Within DD-r²SCANH with spin-orbit coupling, rhombohedral Ba3ZnO4 (R3m) is found to have an excess of the smallest direct bandgap over the fundamental bandgap at the DD-r2SCANH level of 0.00 eV.
Within DD-r²SCANH with spin-orbit coupling, CdSb2O6 (P-31m) is found to have an excess of the smallest direct bandgap over the fundamental bandgap at the DD-r2SCANH level of 0.34 eV.
cubic NaLaRuH6 (F-43m) was studied in DD-r²SCANH with spin-orbit coupling, where its excess of the smallest direct bandgap over the fundamental bandgap at the DD-r2SCANH level equals 0.18 eV.
monoclinic NaLiZnCl4 (Pc) was studied in DD-r²SCANH with spin-orbit coupling, where its excess of the smallest direct bandgap over the fundamental bandgap at the DD-r2SCANH level equals 0.00 eV.
cubic K2RhInH6 (Fm-3m) was studied in DD-r²SCANH with spin-orbit coupling, where its excess of the smallest direct bandgap over the fundamental bandgap at the DD-r2SCANH level equals 0.00 eV.
Li2MgTiO4 (C2) was studied in DD-r²SCANH, where its excess of the smallest direct bandgap over the fundamental bandgap at the DD-r2SCANH level equals 0.13 eV.
Within DD-r²SCANH with spin-orbit coupling, KPb2Ta3O10 (P4/mmm) is found to have an excess of the smallest direct bandgap over the fundamental bandgap at the DD-r2SCANH level of 0.98 eV.
hexagonal cesium lead carbonate fluoride (CsPb(CO3)F) (P-6m2) was studied in DD-r²SCANH with spin-orbit coupling, where its excess of the smallest direct bandgap over the fundamental bandgap at the DD-r2SCANH level equals 0.00 eV.
Within DD-r²SCANH, rhombohedral K3NaMgCl6 (R-3c) is found to have an excess of the smallest direct bandgap over the fundamental bandgap at the DD-r2SCANH level of 0.07 eV.
tetragonal thallium fluoride (TlF) (P4/nmm) was studied in DD-r²SCANH with spin-orbit coupling, where its excess of the smallest direct bandgap over the fundamental bandgap at the DD-r2SCANH level equals 0.24 eV.
Within DD-r²SCANH with spin-orbit coupling, NbNS (P21/m) is found to have an excess of the smallest direct bandgap over the fundamental bandgap at the DD-r2SCANH level of 0.00 eV.
monoclinic Ba2BiTaO6 (C2/m) was studied in DD-r²SCANH with spin-orbit coupling, where its excess of the smallest direct bandgap over the fundamental bandgap at the DD-r2SCANH level equals 0.06 eV.
monoclinic PdGeS3 (C2/m) was studied in DD-r²SCANH with spin-orbit coupling, where its excess of the smallest direct bandgap over the fundamental bandgap at the DD-r2SCANH level equals 0.28 eV.
orthorhombic CaMgGe (Pnma) was studied in DD-r²SCANH with spin-orbit coupling, where its excess of the smallest direct bandgap over the fundamental bandgap at the DD-r2SCANH level equals 0.09 eV.
Within DD-r²SCANH with spin-orbit coupling, Hg3Te2I2 (C2) is found to have an excess of the smallest direct bandgap over the fundamental bandgap at the DD-r2SCANH level of 0.01 eV.
K2PbIn2O6 (C2/m) was studied in DD-r²SCANH with spin-orbit coupling, where its excess of the smallest direct bandgap over the fundamental bandgap at the DD-r2SCANH level equals 0.05 eV.